Q: What does r²SCAN give for the (100) surface of Pt5Al (space group C2/m) (17.2 Å film)?
A: The density of states within about 0.2 eV of the Fermi level is 0.771 states/eV per atom.

Task: estimate the r2SCAN+rVV10 result for a substitutional lead impurity at the calcium site (Pb_Ca) in calcium copper selenide (CaCu3Se3) (space group No. 148) (sublattice concentration 1/4).
Answer: density of states within about 0.4 eV of the Fermi level 0.588 states/eV per atom

Q: What does TASK give for Pb substituting for Ga in β-GaS (space group P63/mmc) (25% Pb)?
A: The calculated gap between filled and empty levels is 0.000 eV.

Q: What does PBEsol give for a substitutional bromine impurity at the tellurium site (Br_Te) (site 1 of 3) in vanadium palladium telluride (VPd3Te8) (space group No. 12) (sublattice concentration 1/24) (remark: not the ground state)?
A: The substitution energy is -0.41 eV.